DFT results

Compound & Symmetry & Case & Theory & Remark & Result \\
\hline
MnAu₃ & Fmmm, No. 69 & neutral vacancy on the gold sublattice (site 2 of 3), 32-atom cell & PBEsol+DMFT & - & largest lasting moment of a d shell in the paramagnet 3.991 μB; largest instantaneous moment of a d shell 4.062 μB \\
IrO2 & Pa-3 & Co substituting for Ir, 1 in 16 & PBEsol+DMFT & - & largest lasting moment of a d shell in the paramagnet 0.206 μB; largest instantaneous moment of a d shell 1.263 μB \\
NbRhSb & F4̄3m, No. 216 & (110) surface, 10.9 Å film & PBEsol+DMFT & - & largest lasting moment of a d shell in the paramagnet 0.602 μB; largest instantaneous moment of a d shell 1.888 μB; mass enhancement of the quasiparticles 1.349 \\
Hf₆ZrTiN₂ & Fm3̄m, No. 225 & - & PBEsol+DMFT & - & largest lasting moment of a d shell in the paramagnet 0.408 μB; largest instantaneous moment of a d shell 1.668 μB; mass enhancement of the quasiparticles 1.108 \\
Heusler MnCo2Si & Fm-3m & Sc substituting for Co, 1 in 16 & PBEsol+DMFT & - & largest lasting moment of a d shell in the paramagnet 3.285 μB; largest instantaneous moment of a d shell 3.485 μB \\
CoNiCuAl₃ & P4mm, No. 99 & iron-on-nickel substitution, 1 in 4 & PBEsol+DMFT & - & largest lasting moment of a d shell in the paramagnet 0.696 μB; largest instantaneous moment of a d shell 1.700 μB \\
CrPd5Te & P4/mmm & - & PBEsol+DMFT & not the ground state & largest lasting moment of a d shell in the paramagnet 4.523 μB; largest instantaneous moment of a d shell 4.584 μB \\
La₂MnIr₄As₃ & P4̄m2, No. 115 & - & PBEsol+DMFT & not the ground state & largest lasting moment of a d shell in the paramagnet 3.459 μB; largest instantaneous moment of a d shell 3.641 μB \\
Ni₂Mo₃O₈ & P6₃mc, No. 186 & antimony-on-molybdenum substitution, 1 in 6 & PBEsol+DMFT & - & largest lasting moment of a d shell in the paramagnet 1.919 μB; largest instantaneous moment of a d shell 1.948 μB \\
VMo₂NbSe₈ & P6̄m2, No. 187 & neutral hydrogen interstitial defect, 36-atom cell & PBEsol+DMFT & - & largest lasting moment of a d shell in the paramagnet 0.423 μB; largest instantaneous moment of a d shell 1.857 μB \\
CrMn₃Te₈ & R3̄m, No. 166 & sheet, 2 layers & PBEsol+DMFT & - & largest lasting moment of a d shell in the paramagnet 3.243 μB; largest instantaneous moment of a d shell 3.478 μB \\
CrCoPt₂ & P4/mmm, No. 123 & iridium-on-cobalt substitution, 1 in 8 & PBEsol+DMFT & - & largest lasting moment of a d shell in the paramagnet 3.187 μB; largest instantaneous moment of a d shell 3.534 μB \\